DFT results

r²SCAN gives the (311) surface of ZrGa2 (Cmmm) a WF of 4.23 eV.